Calculated properties

OsRuTe4 [P2/m, monoclinic], point defect Vac_Ru^×, relative to the pure elements, supercell of 24 atoms / r2SCAN / formation energy 2.15 eV
AsNiSb [Pmn2_1, orthorhombic], point defect N_i^×, relative to the pure elements, supercell of 24 atoms / HSE06 (remark: doubtful: it includes the strain energy of another functional's geometry) / formation energy 2.82 eV
Hf2S5Te3Zr2 [P1, triclinic], point defect Te_S^× (site 4 of 5), relative to the pure elements, supercell of 24 atoms / r2SCAN+D3(BJ) / formation energy 1.42 eV
Cr8Ru [I4/mmm, tetragonal], point defect Vac_Cr^× (8-fold site), supercell of 27 atoms, under ruthenium-rich conditions / PBEsol / formation energy 2.67 eV
Rb2PdF2Cl2 [Pmm2], neutral Cl interstitial, 28-atom cell, from the pure elements / LDA (remark: doubtful: it includes the strain energy of another functional's geometry) / formation energy 0.01 eV
ZrRuAl [P31m], neutral Zr vacancy, 27-atom cell, from the pure elements / rev-vdW-DF2 (remark: doubtful: it includes the strain energy of another functional's geometry) / formation energy 3.65 eV
Al2CN2Ti5 [R-3m, rhombohedral], point defect Vac_Ti^× (next to 3 N), relative to the pure elements, supercell of 40 atoms / TM (remark: doubtful: it includes the strain energy of another functional's geometry) / formation energy 3.64 eV
YAuGa6 [P4/mmm], neutral C interstitial, 32-atom cell, from the pure elements / r2SCAN+SOC / formation energy 5.56 eV
Ca2Au3InGa4 [P-4m2], neutral Ca interstitial, 30-atom cell, from the pure elements / r2SCAN+D3(BJ)-ATM / formation energy 1.35 eV
Ru2PtGa4 [I4/mmm], neutral He interstitial, 28-atom cell, from the pure elements / WC (remark: doubtful: it includes the strain energy of another functional's geometry) / formation energy 1.18 eV
HgS3SeZn3 [R3m, rhombohedral], point defect Se_S^× (site 5 of 6), relative to the pure elements, supercell of 48 atoms / BLYP (remark: doubtful: it includes the strain energy of another functional's geometry) / formation energy 0.56 eV
HfS2Se2V, point defect Va_Hf^× in a sheet, relative to the pure elements, supercell of 36 atoms / SevenNet-l3i5 (machine-learned potential) / formation energy 6.38 eV
Mg2STe3Zn2 [Pm, monoclinic], point defect Vac_Mg^× (next to 4 Te), relative to the pure elements, supercell of 32 atoms / r2SCAN+D3(BJ)-ATM (remark: doubtful: it includes the strain energy of another functional's geometry) / formation energy 3.80 eV
CdMgO6Zn4 [Pm, monoclinic], point defect Vac_O^× (site 4 of 6), relative to the pure elements, supercell of 24 atoms / mBEEF (remark: doubtful: it includes the strain energy of another functional's geometry) / formation energy 2.78 eV
Cd2Zn5S6Se [R3m], neutral S vacancy (site 1 of 6), 42-atom cell, from the pure elements / LDA (remark: doubtful: it includes the strain energy of another functional's geometry) / formation energy 5.09 eV
Hf2S3Se5Sn2 [P3m1, trigonal], point defect Se_Sn^× (next to 6 Se), relative to the pure elements, supercell of 36 atoms / revTPSS (remark: doubtful: it includes the strain energy of another functional's geometry) / formation energy 1.71 eV
Ga3AlP3As [Pm], neutral P vacancy (next to 4 Ga), 32-atom cell, from the pure elements / HSE06 (remark: doubtful: it includes the strain energy of another functional's geometry) / formation energy 3.73 eV
Ir3Ni [P-6m2, hexagonal], point defect Ni_Ir^× (next to 12 Ir), supercell of 36 atoms, under iridium-rich conditions / r2SCAN / formation energy -0.39 eV
Pt3S4SeTe, point defect Se_S^× (site 2 of 2) in a sheet, relative to the pure elements, supercell of 36 atoms / r2SCAN / formation energy 0.12 eV
barium aluminum sulfide (BaAl2S4) [P4/nbm, tetragonal], point defect Vac_Al^× (site 1 of 2), relative to the pure elements, supercell of 28 atoms / PBEsol / formation energy 5.66 eV
Cu3ScY2 [P4/mmm, tetragonal], point defect Vac_Sc^×, relative to the pure elements, supercell of 24 atoms / HSE06 (remark: doubtful: it includes the strain energy of another functional's geometry) / formation energy 2.58 eV
CaLa3O12Ti4 [Pm, monoclinic], point defect Vac_O^× (site 6 of 8), relative to the pure elements, supercell of 40 atoms / HSE06 (remark: doubtful: it includes the strain energy of another functional's geometry) / formation energy 6.14 eV
Sr2Au4InSi3 [P-4m2], neutral Si vacancy (4-fold site), 30-atom cell, from the pure elements / PBEsol / formation energy 0.63 eV
AgLaSe3Sr [Cmcm, orthorhombic], point defect H_i^×, relative to the pure elements, supercell of 36 atoms / revTPSS (remark: doubtful: it includes the strain energy of another functional's geometry) / formation energy 1.92 eV
LaAlGeO5 [C2/c], neutral Al vacancy, 48-atom cell, from the pure elements / r2SCAN / formation energy 12.15 eV
InNi3Se2Sn [R-3m, rhombohedral], point defect Sn_Ni^×, relative to the pure elements, supercell of 28 atoms / optB88-vdW (remark: doubtful: it includes the strain energy of another functional's geometry) / formation energy 2.72 eV
SrCaMnSe3 [Cmcm], neutral Se vacancy (6-fold site), 36-atom cell, from the pure elements / r2SCAN (remark: not the ground state) / formation energy 4.46 eV
Au6MgZr [C2/m, monoclinic], point defect Au_Zr^×, relative to the pure elements, supercell of 32 atoms / r2SCAN+SOC (remark: doubtful: it includes the strain energy of another functional's geometry) / formation energy 2.39 eV
Fe7Ga [I4/mmm, tetragonal], point defect Vac_Ga^×, supercell of 32 atoms, under gallium-rich conditions / MS0 (remark: doubtful: it includes the strain energy of another functional's geometry) / formation energy 3.36 eV
TiPd12Sn3 [P4/mmm], neutral Sn-on-Pd antisite (site 5 of 5), 32-atom cell, from the pure elements / SevenNet-0 (machine-learned potential) / formation energy 0.23 eV
CoRb2Se2 [Ibam, orthorhombic], point defect Co_i^×, relative to the pure elements, supercell of 30 atoms / SOGGA11 (remark: not the ground state; doubtful: it includes the strain energy of another functional's geometry) / formation energy 1.91 eV
Mo2Nb2P7Ta3 [P3m1, trigonal], point defect Vac_Mo^× (site 1 of 2), relative to the pure elements, supercell of 42 atoms / r2SCAN / formation energy 3.21 eV